Computed values

Crystal & Symmetry & Case & Method & Result \\
\hline
Mg$_4$NiRh & No. 123 & - & r²SCAN & orbital-resolved DOS at E$_F$ for Ni 3d (eV⁻¹ per Ni atom) 0.53; orbital-resolved DOS at E$_F$ for Rh 4d (eV⁻¹ per Rh atom) 0.26 \\
Sc$_5$Co$_2$Sn & No. 140 & Sn-119 Mossbauer data & r²SCAN & isomer shift at Sn nuclei (CaSnO$_3$ or SnO$_2$ standard) 1.77 mm/s \\
FrLiCu2Cl4 & I222 & - & r2SCAN+rVV10 & number of 3d electrons per copper atom in filled states 9.8; DOS-weighted average of E − E$_{VBM}$ over occupied Cu 3d states -1.18 eV; number of 3p electrons per chlorine atom in filled states 5.7; DOS-weighted average of E − E$_{VBM}$ over occupied Cl 3p states -3.68 eV \\
Cs$_2$NaGeCl$_5$ & No. 36 & - & r2SCAN+rVV10 & zz component of the Na electric-field-gradient tensor in its principal axis system -1.17 ×10²¹ V/m²; η$_Q$(Na) 0.99; magnitude of e²qQ/h at the Na site 2.93 MHz; position of the highest-frequency peak in the sodium NQR spectrum 1.69 MHz; zz component of the Ge electric-field-gradient tensor in its principal axis system -6.94 ×10²¹ V/m²; η$_Q$(Ge) 0.14 \\